crystal; symmetry; case; method; result
AgBa2CuO3; Cm, no. 8; -; rev-vdW-DF2; volume 22 Å³ per atom
BaPPd; P-6m2, no. 187; -; DFT-HSE06; volume 24 Å³ per atom
ordered Sn0.1Si0.9; Imm2, no. 44; -; PET-OMAD-S (machine-learned potential); volume 21 Å³ per atom
AlAsRu; P4/nmm, no. 129; -; HSEsol; bulk modulus 163 GPa
C3Ca2; C2/m, no. 12; -; r²SCAN+SOC; hole mass (harmonic mean over directions) 0.892 m_e
SrCuGa2Sn; Imm2; -; DFT-r2SCAN; "density of states within about 0.2 eV of the Fermi level 0.341 states/eV per atom; Drude plasma energy (mean over directions) 5.603 eV; resistivity times mean free path, ρλ (mean over directions) 14.23 10⁻¹⁶ Ω m²"
BiAlF6; R-3; at 8 GPa; DFT-PBEsol; calculated band gap 5.3 eV
C6Si4TaTi; P3m1, no. 156; +2.4% biaxial (10-10) strain at constant perpendicular cell length; N12; "energy relative to the unstrained cell 19.52 meV/atom; mean in-plane stress, positive in tension 11.42 GPa"